r2SCAN+D3(BJ) predicts that Ge_B in hexagonal NaBC (#187) (1 out of 12) has a substitutional energy of 2.8 eV.
DFT (PBEsol) gives Sn substituting for Ti (site 1 of 2) in La2Ti2SiO9 (C2/m) (1 in 4) a substitutional energy of 5.0 eV.
r2SCAN+rVV10 gives Si_S (site 2 of 3) in orthorhombic Ag₃PS₄ (#31) (1 out of 16) a substitutional energy of 2.4 eV.
HSE06 hybrid DFT predicts that Mg_As in cubic Cu₃AsS₄ (#215) (1 out of 4) (remark: doubtful: it includes the strain energy of another functional's geometry) has a substitutional energy of -1.1 eV.
r2SCAN meta-GGA gives Y_Sr in monoclinic SrPtPd₂As (#12) (1 out of 6) a substitutional energy of -0.7 eV.
r2SCAN meta-GGA gives Co_Cu (site 2 of 2) in enargite-type Cu₃PSe₄ (1 out of 12) a substitutional energy of 0.4 eV.
HSE06 hybrid DFT gives Cl_Se (site 2 of 2) in orthorhombic Pb₈SSe₆Te (#65) (1 out of 12) a substitutional energy of 0.0 eV.
r2SCAN+rVV10+SOC predicts that Ta_Ti in tetragonal TiNbCo₄Al₂ (#115) (1 out of 4) has a substitutional energy of 0.6 eV.
DFT (PBEsol) predicts that N substituting for O (next to 1 Ga and 1 Si) in Ca3Ga3Si2TaO14 (P321) (1 in 28) has a substitutional energy of 5.2 eV.
MACE-MPA-0 (machine-learned potential) gives Li_Zn in tetragonal Ti₂Ir₂Co₂ZnGa (#115) (1 out of 4) a substitutional energy of 0.4 eV.
DFT (PBEsol) gives Nb_Hf (6-fold site) in monoclinic Ca₄Hf₄O₁₁ (#6) (1 out of 8) (remark: doubtful: two programs disagree under PBEsol) a substitutional energy of 3.1 eV.
PET-OMAD-S (machine-learned potential) predicts that Br_Se (site 1 of 4) in rhombohedral Sc₂GeSe₄ (#160) (1 out of 16) (remark: doubtful: it includes the strain energy of another functional's geometry) has a substitutional energy of -0.4 eV.
SevenNet-0+D3(BJ) (machine-learned potential) gives S_I in rhombohedral LaFBrI (#160) (1 out of 7) a substitutional energy of 0.8 eV.
r2SCAN meta-GGA gives Sb_Ru in B2 RuSi (1 out of 16) (remark: doubtful: two programs disagree under PBEsol) a substitutional energy of 7.0 eV.
r2SCAN+SOC predicts that Bi_Zr in cubic MgZr₃N (#221) (1 out of 24) has a substitutional energy of 3.2 eV.
DFT (PBEsol) gives Pt_Al in Heusler TiCu₂Al (1 out of 8) a substitutional energy of -0.4 eV.
r2SCAN meta-GGA predicts that S_P (site 1 of 2) in monoclinic Y₅HfP₆ (#12) (1 out of 18) has a substitutional energy of -1.2 eV.
MACE-MPA-0 (machine-learned potential) predicts that substitutional vanadium on the Ti site in L12 TiPd₃ (1 out of 8) has a substitutional energy of 1.6 eV.
r2SCAN meta-GGA predicts that N_C (5-fold site) in monoclinic Mg₂C₃ (#12) (1 out of 36) has a substitutional energy of -0.1 eV.
PET-OMat-S (machine-learned potential) gives In_Pb (site 1 of 4) in trigonal Pb₄Sn₂Se₅Te (#156) (1 out of 12) a substitutional energy of 0.3 eV.
HSE06 hybrid DFT gives Ca_V in paramontroseite VO₂ (#62) (1 out of 8) a substitutional energy of -0.1 eV.
DFT (PBEsol) predicts that Bi_Sn in hexagonal Ti₂Sn (#194) (1 out of 12) has a substitutional energy of 0.9 eV.
DFT-LDA predicts that Ga_Ti in A15 Ti₃Ir (1 out of 24) (remark: doubtful: it includes the strain energy of another functional's geometry) has a substitutional energy of -0.4 eV.
r2SCAN+rVV10 gives Sn_Bi (3-fold site) in orthorhombic Bi₂OS₂ (#36) (1 out of 12) (remark: doubtful: it includes the strain energy of another functional's geometry) a substitutional energy of 0.5 eV.
DFT (PBEsol) gives Sc_Hf in cubic HfZrCr₄ (#216) (1 out of 4) a substitutional energy of 0.7 eV.
DFT (PBEsol) gives Sn substituting for Sb in MgPd2Sb (Fm-3m) (1 in 8) a substitutional energy of -0.4 eV.
DFT (PBEsol) predicts that Fe_Ir (site 2 of 3) in orthorhombic La₄Ir₃Ga (#25) (1 out of 12) has a substitutional energy of 1.8 eV.
r2SCAN meta-GGA predicts that Sn_In in hexagonal CaAu₂In (#194) (1 out of 8) (remark: doubtful) has a substitutional energy of 0.2 eV.
HSE06 hybrid DFT gives Si_Al (next to 5 Al) in tetragonal BaRhAl₆ (#123) (1 out of 24) a substitutional energy of -0.5 eV.
HSE06 hybrid DFT gives Cu substituting for Ag in SrAgO2 (P4/mmm) (1 in 8) (remark: doubtful: the cell isn't fully relaxed) a substitutional energy of -1.4 eV.
DFT (PBEsol) gives Ga_Al in orthorhombic In₃AlPAs₃ (#25) (1 out of 4) a substitutional energy of 0.4 eV.
r2SCAN meta-GGA predicts that Hf_Te (6-fold site) in rhombohedral Te₄O₉ (#148) (1 out of 16) (remark: doubtful: it includes the strain energy of another functional's geometry) has a substitutional energy of -4.8 eV.